Computed values

With r²SCAN + SOC, we obtain for holes in CuBiS (space group No. 1) (remark: The undoped crystal's own electrons and holes change the coefficient by 10 μV/K or more up to 10²¹ per cm³ at 300 K, up to 10²¹ at 600 K and up to 10²¹ at 900 K, and the second set's often at heavier doping and lower temperature too. Those values, of which some even have their sign reversed, hang on the overlap, and on giving electrons and holes the same relaxation time. r2SCAN can close a real gap. HSE06 gives these bands no gap) a S (900 K, doping 1e+18 cm⁻³) of -2 μV/K, a S (900 K, doping 1e+19 cm⁻³) of -1 μV/K, a S (900 K, doping 1e+20 cm⁻³) of 3 μV/K and a S (900 K, doping 1e+21 cm⁻³) of 34 μV/K.
Calculations on electrons in SrSn2F6 (space group C2/c) with HSE06 + SOC yield a S (900 K, doping 1e+18 cm⁻³) of -736 μV/K, a S (900 K, doping 1e+19 cm⁻³) of -537 μV/K, a S (900 K, doping 1e+20 cm⁻³) of -340 μV/K and a S (900 K, doping 1e+21 cm⁻³) of -146 μV/K.
Calculations on holes in BaSr2O3 (space group P-3m1) with r²SCAN + SOC yield a S (900 K, doping 1e+18 cm⁻³) of 912 μV/K, a S (900 K, doping 1e+19 cm⁻³) of 714 μV/K, a S (900 K, doping 1e+20 cm⁻³) of 516 μV/K and a S (900 K, doping 1e+21 cm⁻³) of 319 μV/K.
Calculations on holes in Na2ZnGeO4 (space group Pc) with r²SCAN + SOC (remark: The holes are so heavy that they may hop rather than move in bands, which the calculation assumes) yield a S (900 K, doping 1e+18 cm⁻³) of 887 μV/K, a S (900 K, doping 1e+19 cm⁻³) of 689 μV/K, a S (900 K, doping 1e+20 cm⁻³) of 490 μV/K and a S (900 K, doping 1e+21 cm⁻³) of 293 μV/K.
Calculations on electrons in BaBi2O6 (space group Fddd) with HSE06 + SOC yield a S (900 K, doping 1e+18 cm⁻³) of -538 μV/K, a S (900 K, doping 1e+19 cm⁻³) of -342 μV/K and a S (900 K, doping 1e+20 cm⁻³) of -160 μV/K.
Calculations on electrons in SmBi2O4Cl (space group P4/mmm) with HSE yield a S (900 K, doping 1e+18 cm⁻³) of -486 μV/K, a S (900 K, doping 1e+19 cm⁻³) of -291 μV/K and a S (900 K, doping 1e+20 cm⁻³) of -121 μV/K.
With r²SCAN + SOC, we obtain for holes in Ag2CdSiS4 (space group Pmn21) a S (900 K, doping 1e+18 cm⁻³) of 692 μV/K, a S (900 K, doping 1e+19 cm⁻³) of 495 μV/K, a S (900 K, doping 1e+20 cm⁻³) of 301 μV/K and a S (900 K, doping 1e+21 cm⁻³) of 130 μV/K.
With r²SCAN + SOC, we obtain for holes in ordered AlSb0.5P0.5 (space group No. 115) (remark: The undoped crystal's own electrons and holes change the coefficient by 10 μV/K or more up to 10¹⁸ per cm³ at 900 K, and the second set's often at heavier doping and lower temperature too. Those values hang on the gap, and on giving electrons and holes the same relaxation time. r2SCAN usually makes a gap too narrow. HSE06 gives these bands a gap of 1.05 eV) a S (900 K, doping 1e+18 cm⁻³) of 477 μV/K, a S (900 K, doping 1e+19 cm⁻³) of 439 μV/K, a S (900 K, doping 1e+20 cm⁻³) of 267 μV/K and a S (900 K, doping 1e+21 cm⁻³) of 139 μV/K.
Calculations on holes in V2CaO6 (space group No. 12) with r²SCAN + SOC (remark: The holes are so heavy that they may hop rather than move in bands, which the calculation assumes) yield a S (900 K, doping 1e+18 cm⁻³) of 890 μV/K, a S (900 K, doping 1e+19 cm⁻³) of 692 μV/K, a S (900 K, doping 1e+20 cm⁻³) of 493 μV/K and a S (900 K, doping 1e+21 cm⁻³) of 295 μV/K.
With r²SCAN + SOC, we obtain for conduction electrons in ThAs2 (space group No. 62) (remark: The undoped crystal's own electrons and holes change the coefficient by 10 μV/K or more up to 10²⁰ per cm³ at 300 K, up to 10²⁰ at 600 K and up to 10²⁰ at 900 K, and the second set's often at heavier doping and lower temperature too. Those values, of which some even have their sign reversed, hang on the overlap, and on giving electrons and holes the same relaxation time. r2SCAN can close a real gap. HSE06 gives these bands no gap) a S (900 K, doping 1e+18 cm⁻³) of 25 μV/K, a S (900 K, doping 1e+19 cm⁻³) of 23 μV/K, a S (900 K, doping 1e+20 cm⁻³) of -4 μV/K and a S (900 K, doping 1e+21 cm⁻³) of -72 μV/K.
With HSE06 + SOC, we obtain for holes in Ca3AsN (space group Pm-3m) a S (900 K, doping 1e+18 cm⁻³) of 581 μV/K, a S (900 K, doping 1e+19 cm⁻³) of 385 μV/K, a S (900 K, doping 1e+20 cm⁻³) of 206 μV/K and a S (900 K, doping 1e+21 cm⁻³) of 83 μV/K.
With r²SCAN + SOC, we obtain for conduction electrons in Mo2GaLiO8 (space group No. 2) (remark: The electrons are so heavy that they may hop rather than move in bands, which the calculation assumes) a S (900 K, doping 1e+18 cm⁻³) of -806 μV/K, a S (900 K, doping 1e+19 cm⁻³) of -608 μV/K, a S (900 K, doping 1e+20 cm⁻³) of -409 μV/K and a S (900 K, doping 1e+21 cm⁻³) of -208 μV/K.